At the HSE06@PBE level, the rhombohedral GeTe(11-20) surface (8.3 Å film) shows a computed minimum vertical band gap of 1.031 eV.
According to hybrid DFT (HSE06), a 2D sheet of B2CTe (remark: doubtful: this k-mesh is coarse for a metal) has a WF of 2.72 eV.
At the DFT-PBE level, the L12-ordered PtFe3(111) surface (6.4 Å film) shows a WF of 4.76 eV.
According to DFT (LDA), a neutral Si vacancy in Ge2SiN4 in P2_1/m (28-atom cell) has a mean radial shift ⟨Δr⟩ of the defect's first neighbours (negative if inward) of 0.057 angstrom and a displacement d_max of the most displaced host atom of 0.277 angstrom.
According to DFT-PBE, the trirutile MgSb2O6(100) surface (4.7 Å film) has an EA of 6.14 eV.
According to optB86b-vdW, a C dopant on a N site (site 1 of 2) in beta-Si3N4 in P6_3/m (1 in 16) (remark: doubtful) has a net spin magnetisation per cell of 0.999 μ_B.
At the CHGNet 0.3.0 (machine-learned potential) level, the CoFe3B2(110) surface in Fmm2 (5.4 Å film) shows a surface energy per unit area of 1.61 J/m².
According to PBE+D3, Ag2Li7N3 in R-3m has a computed Eg of 0.57 eV.
According to MEAM (force field), Fe3Mn2 in Immm (remark: without LO-TO splitting) has a highest phonon wavenumber at q = 0 (without LO–TO splitting) of 216 cm-1.
In the lab, bulk Al2O3 (θ, C2/m) shows a band gap of 7.4 eV. According to HSE06@PBE, the theta-Al2O3(100) surface (17.4 Å film) has a computed Eg of 6.04 eV.
At the DFT (r2SCAN) level, the neutral N interstitial in Cu in Fm-3m (27-atom cell) shows a displacement d_max of the most displaced host atom of 0.115 angstrom.
At the hybrid DFT (HSE06) level, a 2D sheet of SnPbS2 in P2_1/m (1 layer) shows a computed minimum vertical band gap of 2.133 eV.
At the PBE+D3(BJ) level, Ga4AsP3 in P-43m shows a highest Γ-point phonon frequency of the simulation cell of 360.4 cm-1 and a ΔE_mix vs. F-43m GaAs and F-43m GaP of 5.722 meV per atom.
According to DFT-PBE, AlInAsSb in Pmn2_1 has a heat of formation of -0.23 eV atom⁻¹.
At the SCAN level, the (11-20) surface of Mg2SSe in P3m1 (10.3 Å film) (remark: doubtful: it includes the strain energy of another functional's geometry) shows a surface energy per unit area of 0.58 J/m².
At the DFT (r2SCAN) level, a 2D sheet of Ga6Te5Se shows a computed Eg of 1.83 eV.
At the revPBE level, the hcp Lu(0001) surface (10.9 Å film) shows a density of states within about 0.2 eV of the Fermi energy of 2.324 states/eV per atom.
According to DFT-PBEsol, LuLaNa2S4 in C2/m has a computed Eg of 2.33 eV.
According to r²SCAN+rVV10, Nb4CP3 in P3m1 has a density of states within about 0.4 eV of the Fermi energy of 0.466 states/eV per atom.
According to DFT-PBEsol, In4AlAs3Sb2 in Cm has a mass density of 5.393 g cm⁻³, a mean nearest-neighbour (NN) spacing of 2.609 angstrom, an a-axis lattice constant of 14.45 angstrom, a unit-cell parameter b of 4.375 angstrom, a unit-cell parameter c of 10.71 angstrom and a conventional unit-cell parameter β of 119.7 deg.
According to PET-OMat-S (machine-learned potential), Ti3TaGe2Si6 in C2 has a bulk modulus B of 141 GPa.
According to DFT-PBE, the AlIn2As2Sb(11-20) surface in P3m1 (8.6 Å film) has an ionisation energy of 4.85 eV.
Experimentally, Bi2Se2Te (R-3m) has a formation enthalpy of -128 kJ/mol. At the PET-MAD-S 1.6+D3(BJ) (machine-learned potential) level, tetradymite-type Bi2Se2Te shows a heat of formation of -0.37 eV atom⁻¹.
At the DFT (r2SCAN) level, the AlB2-type ZrB2(11-20) surface (4.7 Å film) shows a mean nearest-neighbour (NN) spacing of 2.010 angstrom, a film thickness measured between the outermost atomic centers of 3.287 angstrom and a shortest interatomic distance of 1.727 angstrom.
At the DFT-PBE level, ZrHf6C7 in R-3m shows a heat of formation of -1.00 eV atom⁻¹.
At the PET-OMAD-S (machine-learned potential) level, the AlGa3InAs5(010) surface in Cm (4.1 Å film) shows a surface energy per unit area of 0.55 J/m².
At the LAK level, a Sb dopant on a Si site (site 3 of 3) in VSi5C6 in P-4m2 (20% Sb) shows a density of states within about 0.4 eV of the Fermi energy of 0.304 states/eV per atom.
According to SevenNet-l3i5 (machine-learned potential), the CoTiSi(001) surface in Pnma (10.2 Å film) has a surface energy per unit area of 2.28 J/m².
According to DFT-PBEsol, the TiGeSi(001) surface in C2/c (8.6 Å film) has a surface energy per unit area of 1.93 J/m².
Experimentally, GaN (P63mc) has an electron affinity of 4.11 eV. At the PBEsol+D3(BJ) level, the beta-GaN(110) surface (7.9 Å film) shows an EA of 3.93 eV.
At the rev-vdW-DF2 level, a neutral Se vacancy in 2H-WSe2 in P6_3/mmc (24-atom cell, Se-rich) shows an E_f of 3.09 eV.
As measured, bulk MgSiO3 (enstatite, Pbca) has a band gap of 8.8 eV (300 K, normal-incidence specular reflectance). At the WC level, the MgSiO3(100) surface in C2/m (5.2 Å film) shows a computed Eg of 2.83 eV.